## AgNCO (space group R3m)
PBEsol results
volume: 14.8 Å³/atom